Computed values

Task: estimate the HSE06 + SOC result for holes in TaMg2N3 (Cmc2_1).
Answer: Seebeck coefficient S at T = 900 K and doping concentration 1e+18 cm⁻³ 817 μV K⁻¹, Seebeck coefficient S at T = 900 K and doping concentration 1e+19 cm⁻³ 619 μV K⁻¹, Seebeck coefficient S at T = 900 K and doping concentration 1e+20 cm⁻³ 421 μV K⁻¹ and Seebeck coefficient S at T = 900 K and doping concentration 1e+21 cm⁻³ 227 μV K⁻¹

Q: What does HSE06 + SOC give for holes in AuNa2Sb (Cmcm)?
A: The Seebeck coefficient S at T = 900 K and doping concentration 1e+18 cm⁻³ is -7 μV K⁻¹, the Seebeck coefficient S at T = 900 K and doping concentration 1e+19 cm⁻³ is 388 μV K⁻¹, the Seebeck coefficient S at T = 900 K and doping concentration 1e+20 cm⁻³ is 289 μV K⁻¹ and the Seebeck coefficient S at T = 900 K and doping concentration 1e+21 cm⁻³ is 130 μV K⁻¹.

Q: What does r2SCAN + SOC give for electrons in Ba3Ta2S8 (P2/m) (remark: The undoped crystal's own electrons and holes change the coefficient by 10 μV/K or more up to 10¹⁸ per cm³ at 900 K, and the second set's often at heavier doping and lower temperature too. Those values hang on the gap, and on giving electrons and holes the same relaxation time. r2SCAN usually makes a gap too narrow. HSE06 gives these bands a gap of 1.36 eV)?
A: The Seebeck coefficient S at T = 900 K and doping concentration 1e+18 cm⁻³ is -499 μV K⁻¹, the Seebeck coefficient S at T = 900 K and doping concentration 1e+19 cm⁻³ is -362 μV K⁻¹, the Seebeck coefficient S at T = 900 K and doping concentration 1e+20 cm⁻³ is -176 μV K⁻¹ and the Seebeck coefficient S at T = 900 K and doping concentration 1e+21 cm⁻³ is -29 μV K⁻¹.

Task: estimate the r2SCAN + SOC result for electrons in Sr2PdZrO6 (P21/c).
Answer: Seebeck coefficient S at T = 900 K and doping concentration 1e+18 cm⁻³ -730 μV K⁻¹, Seebeck coefficient S at T = 900 K and doping concentration 1e+19 cm⁻³ -532 μV K⁻¹, Seebeck coefficient S at T = 900 K and doping concentration 1e+20 cm⁻³ -334 μV K⁻¹ and Seebeck coefficient S at T = 900 K and doping concentration 1e+21 cm⁻³ -140 μV K⁻¹